When a surface Pd atom (bonded to 9 Pd, and to N of the adsorbate; 0.1 Å above the adsorbate-free surface's top heavy atom; one of 2 alike) beside the adsorbed product of the step SiMe3(NMe2) → SiMe3* + NMe2* on bare Pd(111) (coverage 0.95 per nm²) is calculated with r²SCAN+rVV10 (remark: the product may have lower forms), the length of the shortest palladium–palladium bond is 2.72 angstrom, the maximum Pd–Pd bond length is 2.88 angstrom and the Pd–N bond length to the adsorbate is 2.09 angstrom.